monoclinic zirconia, substitutional Ge impurity at the Zr site, charge +1, spin 1/2, about C1 symmetry, nucleus: Zr with 7 O at 2.03 to 2.22 Å, 2.21 Å from the atom with the most spin
functional: DD-PBE0 on HSE06 geometries
remark: the isotropic part lacks core polarization
Zr-91 spin-dipolar hyperfine constant A_dip (A∥ = A_iso + 2A_dip): -0.53 MHz

HZO (HfZrO4) (Pc, monoclinic), substitutional Si impurity at the Hf site, polar orthorhombic phase, Hf and Zr in alternate (001) planes, charge +1, spin 1/2, about C1 symmetry, nucleus: Zr with 7 O at 2.10 to 2.22 Å, 2.14 Å from the atom with the most spin
functional: DD-PBE0 on HSE06 geometries
remark: the isotropic part lacks core polarization
Zr-91 spin-dipolar hyperfine constant A_dip (A∥ = A_iso + 2A_dip): 0.48 MHz